Computed values

TaW₄TcS₁₂ [Pmmn] | r²SCAN with independent particles and HSE06's gap, where absorption reaches 1 per μm (remark: by direct transitions alone, 0.83 eV above the indirect gap) | photon energy at which the absorption coefficient reaches 1 μm⁻¹ 1.90 eV
ordered GaGeSe₀.₅S₀.₅ [P3m1] | r²SCAN+D4 with independent particles and HSE06's gap, where absorption reaches 1 per μm (remark: 0.48 eV above the gap) | photon energy at which the absorption coefficient reaches 1 μm⁻¹ 1.35 eV
LiGa₂AlTe₃ [P2/c] | r²SCAN+rVV10 with independent particles and HSE06's gap, where absorption reaches 1 per μm (remark: 0.53 eV above the gap) | photon energy at which the absorption coefficient reaches 1 μm⁻¹ 1.26 eV
Tl12GeO4(TeO3)4 [I-43m] | r²SCAN with independent particles and HSE06's gap, where absorption reaches 1 per μm | photon energy at which the absorption coefficient reaches 1 μm⁻¹ 2.71 eV
Sr₄Sn₂Se₉ [Pbam] | r²SCAN+rVV10 with independent particles and HSE06's gap, where absorption reaches 1 per μm | photon energy at which the absorption coefficient reaches 1 μm⁻¹ 1.87 eV
La₃RhO₇ [Cmcm] | an independent-particle absorption spectrum (r²SCAN, shifted to HSE06's gap) (remark: by direct transitions alone, 0.26 eV above the indirect gap) | photon energy at which the absorption coefficient reaches 1 μm⁻¹ 1.25 eV
Y₂Cu₂O₅ [Pnma] | r²SCAN+U with independent particles and r²SCAN+U's gap, where absorption reaches 1 per μm (remark: by direct transitions alone, 0.12 eV above the indirect gap) | photon energy at which the absorption coefficient reaches 1 μm⁻¹ 1.36 eV
zinc-blende copper(I) hydride | r²SCAN with independent particles and HSE06's gap, where absorption reaches 1 per μm (remark: by direct transitions alone, 1.86 eV above the indirect gap) | photon energy at which the absorption coefficient reaches 1 μm⁻¹ 3.31 eV